Simulation summary

When Ba4IrAg (space group No. 15) is calculated with r2SCAN meta-GGA, the bulk modulus B0 is 14 GPa.
We ran r2SCAN meta-GGA on IrAsS (space group No. 31) and found that its bulk modulus B0 is 173 GPa.
We ran r2SCAN meta-GGA on YGe2 (space group No. 8) and found that its bulk modulus B0 is 73 GPa.
When MgAlON (space group Pca21) is calculated with r2SCAN meta-GGA, the bulk modulus B0 is 161 GPa.
When Na2CrO4 (space group Cmcm) is calculated with r2SCAN meta-GGA, the bulk modulus B0 is 45 GPa.
We ran r2SCAN meta-GGA on YPt4In4 (space group P63/mmc) and found that its bulk modulus B0 is 132 GPa.
When C5H10N2O (space group Cc) is calculated with r2SCAN+rVV10, the bulk modulus B0 is 12 GPa.
We ran r2SCAN meta-GGA on Sc3NiPt2 (space group No. 164) and found that its bulk modulus B0 is 138 GPa.